Calculated properties

wurtzite GaN in P63mc, Cd on Ga's site next to Zn on Ga's site, charge 0, spin 1, about C1 symmetry, nucleus: N with 2 Ga at 1.91 to 1.93 Å, 1 Zn at 2.02 Å and 1 Cd at 2.17 Å, with the most spin; HSE06; ¹⁴N isotropic hyperfine coupling constant: 10.1 MHz; nitrogen-14 anisotropic hyperfine parameter (A∥ − a)/2: 12.7 MHz; ¹⁴N NQCC: 3.85 MHz; η<sub>Q</sub>: 0.29; Voronoi atomic spin population ρ: 0.577 electrons; N<sub>s</sub>↑ − N<sub>s</sub>↓ in the atom's PAW sphere: 0.015 electrons
2H-aluminium nitride, Ru<sub>Al</sub>, charge 0, spin 1/2, about C1 symmetry, nucleus: N with 3 Al at 1.84 to 1.88 Å and 1 Ru at 2.02 Å, 2.02 Å from the atom with the most spin, the higher in isotropic coupling's size of 2 such; DD-PBE0 on HSE06 geometries; ¹⁴N isotropic hyperfine coupling constant: 9.73 MHz; nitrogen-14 anisotropic hyperfine parameter (A∥ − a)/2: 4.49 MHz; ¹⁴N NQCC: -0.87 MHz; Voronoi atomic spin population ρ: 0.071 electrons
β-trisilicon tetranitride, Si<sub>N</sub>-C<sub>N</sub> pair, charge +1, spin 1/2, on the N site with 3 Si at a mean 1.73 Å and the N site with 3 Si at a mean 1.73 Å, about C1 symmetry, nucleus: N with 3 Si at 1.70 to 1.76 Å, 2.81 Å from the atom with the most spin; PBEsol on HSE06 geometries (remark: this charge is never the stable one); ¹⁴N isotropic hyperfine coupling constant: 9.89 MHz; nitrogen-14 anisotropic hyperfine parameter (A∥ − a)/2: 5.24 MHz; ¹⁴N NQCC: -1.57 MHz; Voronoi atomic spin population ρ: 0.098 electrons
BN in F-43m, S on N's site next to a vacancy of B, charge +1, spin 1/2, about Cs symmetry, nucleus: N with 3 B at 1.53 to 1.55 Å, with the most spin, mean of 2 alike; r2SCAN on HSE06 geometries (remark: may be spin-contaminated; in a test radical the isotropic part was over 25% off the all-electron value); ¹⁴N isotropic hyperfine coupling constant: 58.3 MHz; nitrogen-14 anisotropic hyperfine parameter (A∥ − a)/2: 31.1 MHz
m-hafnium(IV) oxide, Li<sub>i</sub>-N<sub>O</sub> pair, charge -1, spin 1/2, on the O site with 4 Hf at a mean 2.20 Å, about C1 symmetry, nucleus: N with 1 Li at 2.04 Å and 4 Hf at 2.13 to 2.23 Å, part of the defect, 3.95 Å from the atom with the most spin; HSE06 (remark: this charge is never the stable one); ¹⁴N isotropic hyperfine coupling constant: -0.91 MHz; nitrogen-14 anisotropic hyperfine parameter (A∥ − a)/2: 0.09 MHz; ¹⁴N NQCC: 0.53 MHz; η<sub>Q</sub>: 0.46; Voronoi atomic spin population ρ: 0.002 electrons; p-orbital spin population in the atom's PAW sphere: -0.004 electrons
bixbyite yttrium sesquioxide, N<sub>O</sub>-N<sub>O</sub> pair, charge +2, spin 1, about C2 symmetry, nucleus: N with 1 N at 1.27 Å and 3 Y at 2.36 to 2.58 Å, part of the defect and with the most spin, mean of 2 alike; PBEsol on HSE06 geometries; ¹⁴N isotropic hyperfine coupling constant: 5.28 MHz; nitrogen-14 anisotropic hyperfine parameter (A∥ − a)/2: -9.92 MHz; ¹⁴N NQCC: 0.71 MHz; Voronoi atomic spin population ρ: 0.812 electrons
sinoite (disilicon dinitride oxide), N<sub>O</sub>-B<sub>Si</sub> pair, charge 0, spin 1, about C1 symmetry, nucleus: N with 1 B at 1.55 Å and 2 Si at 1.72 to 1.73 Å, 2.53 Å from the atom with the most spin; HSE06; ¹⁴N isotropic hyperfine coupling constant: 2.36 MHz; nitrogen-14 anisotropic hyperfine parameter (A∥ − a)/2: 1.79 MHz; ¹⁴N NQCC: -2.15 MHz; η<sub>Q</sub>: 0.39; Voronoi atomic spin population ρ: 0.059 electrons; N<sub>s</sub>↑ − N<sub>s</sub>↓ in the atom's PAW sphere: 0.003 electrons